With HSE06 (relaxed in HSE06) + transition-state theory with r2SCAN prefactors, we obtain for an O vacancy in amorphous In-W-Zn oxide (In:W:Zn = 3:1:2) (mean over sites) (remark: a learned potential made the glass; not checked against measurements) a log10 of the lowest-barrier hop's rate per second (charge +2, the vacancy moves, at 100 °C) of 4.8, a log10 of the lowest-barrier hop's rate per second (charge +2, the vacancy moves, at 250 °C) of 7.2 and a log10 of the lowest-barrier hop's rate per second (charge +2, the vacancy moves, at 400 °C) of 8.5.